Calculated properties

With r²SCAN, we obtain for Ti2SnO6 (P-31m) a volume per atom of 10.8 Å³ per atom. With HSE06 with spin–orbit coupling, we obtain for valence-band holes in Sn2SeS3 (Cm) a Seebeck coefficient at 600 K and a carrier concentration of 1e+18 cm⁻³ of 695 uV/K, a Seebeck coefficient at 600 K and a carrier concentration of 1e+19 cm⁻³ of 497 uV/K, a Seebeck coefficient at 600 K and a carrier concentration of 1e+20 cm⁻³ of 300 uV/K and a Seebeck coefficient at 600 K and a carrier concentration of 1e+21 cm⁻³ of 124 uV/K. With r²SCAN, we obtain for BaCu2V2O8 (I-42d) (calculated at 300 K) a force from third-order IFCs as % of that from second-order IFCs at classical thermal displacements of 15, a four-phonon share of heat-carrying phonon scattering in per cent of 9 and a tunnelling contribution as a percentage of thermal conductivity of 30. With r²SCAN, we obtain for InS (Pnnm) a mean ε_∞ of 7.80, a mean static relative permittivity ε_s of 13.7, an average polar phonon energy of 33 meV and an average phonon energy of 22 meV. With r²SCAN, we obtain for ScGeNbO6 (P42nm) a static ε_r of 28.5. With r2SCAN with spin–orbit coupling, we obtain for MgHgSi2As4 (I-4) (remark: The undoped crystal's own electrons and holes change the coefficient by 10 μV/K or more up to 10¹⁸ per cm³ at 900 K, and the second set's often at heavier doping and lower temperature too. Those values hang on the gap, and on giving electrons and holes the same relaxation time. r2SCAN usually makes a gap too narrow. HSE06 gives these bands a gap of 1.46 eV) a Seebeck coefficient at zero doping and T = 600 K of -624 uV/K and a Seebeck coefficient at zero doping and T = 900 K of -447 uV/K. Calculations on LiPN2 (I-42d) with r²SCAN yield a formation enthalpy of -0.96 eV atom⁻¹. With HSE06 with spin–orbit coupling, we obtain for mobile electrons in Cd4Te3Se (P-43m) a Seebeck coefficient at 900 K and a carrier concentration of 1e+18 cm⁻³ of -353 uV/K and a Seebeck coefficient at 900 K and a carrier concentration of 1e+19 cm⁻³ of -172 uV/K. With r2SCAN+rVV10, we obtain for LiCaBi (Pnma) (remark: without LO-TO splitting) a highest-frequency Γ mode without LO–TO splitting of 352 1/cm. With r2SCAN+U, we obtain for Co3B7O13Br (F222) (remark: has imaginary modes; without LO-TO splitting) a highest-frequency Γ mode without LO–TO splitting of 1250 1/cm. With r²SCAN, we obtain for K2Zr(BO3)2 (R-3m) (calculated at 600 K) a lattice thermal conductivity κ_L of an individual 100 nm crystallite along the a axis of 2.4 W m-1 K-1, a lattice thermal conductivity κ_L of an individual 100 nm crystallite along the b axis of 2.4 W m-1 K-1 and a phonon thermal conductivity in the c direction inside one 100 nm grain of 1.0 W m-1 K-1. Calculations on TiIrSi (Pnma) with r²SCAN yield a pressure derivative of the highest mode frequency of 3.1 cm-1/GPa, a Grüneisen parameter γ_i of the highest-wavenumber mode of 1.52, a smallest Gruneisen parameter of phonon modes at 50 cm-1 and above of 1.2 and a B of 224 GPa.